Calculated properties

According to r2SCAN meta-GGA, cubic caesium perchlorate has a heat of formation of -0.74 eV atom⁻¹. In experiments on CsClO4 (Pnma), the formation enthalpy is -434.7 kJ/mol (298 K).
According to r²SCAN+U, BeCo(SeO3)2 [P21] has a heat of formation of -1.37 eV atom⁻¹.
At the HSEsol level, InAl<sub>2</sub>P<sub>3</sub> (indium aluminum phosphide) [Cmc2<sub>1</sub>, orthorhombic] shows a heat of formation of -0.58 eV atom⁻¹.
According to r²SCAN+U, Mo<sub>3</sub>O<sub>8</sub> (molybdenum oxide) [Cmmm, orthorhombic] has a heat of formation of -1.89 eV atom⁻¹.
According to r2SCAN meta-GGA, C15 NpFe<sub>2</sub> [Fd-3m, cubic] has a heat of formation of 0.02 eV atom⁻¹.
At the DFT (PBE) level, Cs3MnBr5 [I4/mcm] shows a heat of formation of -1.51 eV atom⁻¹.
According to r²SCAN+D4, C10S4Cl4 [P-1] has a heat of formation of 0.08 eV atom⁻¹.
At the r2SCAN meta-GGA level, Cs<sub>2</sub>TlMoF<sub>6</sub> (cesium thallium molybdenum fluoride) [Fm-3m, cubic] shows a heat of formation of -2.70 eV atom⁻¹.